First-principles data

compound; symmetry; case; theory; remark; result
tetragonal Ti2NbN3(001); No. 139; slab thickness = 19.2 Å; r²SCAN; doubtful: it includes the strain energy of another functional's geometry; surface energy per unit area 1.49 J/m²
Sr2GaVO6; Fm-3m; neutral Ga-on-V antisite, 40-atom cell; DFT-LDA; -; maximum local spin moment 0.000 μ_B
monoclinic ordered In0.2Ga0.4Al0.4P; No. 8; -; GFN1-xTB (tight binding); -; "polycrystalline shear wave velocity 3.271 km/s; Debye temperature from elastic constants 384.1 K"
L12 Cu3Pt; -; Pd dopant on a Cu site, 1 in every 24 substituted; GGA-PBEsol; -; substitution energy 0.21 eV
rhombohedral BiSbTe3; No. 160; nanosheet, 2L; optB86b-vdW; doubtful; ionization potential 5.15 eV
hexagonal HfNbC2(11-20); No. 187; slab thickness = 9.6 Å; GGA-PBEsol; doubtful: it includes the strain energy of another functional's geometry; surface energy per unit area 3.65 J/m²
SrAg2; -; slab cut parallel to the (110) plane, approx. thickness 8 Å, Li instead of the outermost Ag; r²SCAN; -; work function 2.68 eV
tetragonal YTeF(100); No. 129; slab thickness = 6.1 Å; GGA-PBE; -; "mean distance to the closest neighbouring atom 2.503 Å; slab thickness d between the centres of the outermost atoms 6.433 Å; shortest interatomic distance 2.247 Å"
rock-salt NbC; -; neutral Nb-site vacancy, 32-atom simulation cell; rev-vdW-DF2; -; DOS near EF (about ±0.4 eV) 0.349 states/eV per atom
cubic Ag2O; Pn-3m; (111) surface, 5.4 Å film; DFT-LDA; doubtful: it includes the strain energy of another functional's geometry; surface energy per unit area 0.77 J/m²
HfZrO4; I41/a; (110) surface, 3.6 Å film; HSE06@PBE; -; E_vac − E_CBM 1.81 eV
Sc8AlInN10; P2/m; -; DFT-LDA; doubtful: the gap is so narrow that the bands may be inverted; effective mass of electrons 0.31 m₀
monoclinic LaTaO4; No. 13; -; HSE06@PBE; -; calculated VBM–CBM gap 5.88 eV
hexagonal KCaCO3F; No. 187; neutral K-site vacancy, 28-atom simulation cell; GGA-PBEsol; doubtful: the moment doesn't fit the electron count, so bands are partly filled on this k-mesh; "total spin magnetic moment of the cell 0.778 μ_B; maximum local spin moment 0.063 μ_B"
HfTaN2; P-6m2; (11-20) surface, 7.5 Å film; DFT-LDA; -; DOS near EF (about ±0.2 eV) 0.561 states/eV per atom
orthorhombic ordered Sn0.5Ge0.5S0.5Se0.5; No. 26; nanosheet, 3L; GGA-PBE; doubtful; ionization potential 4.79 eV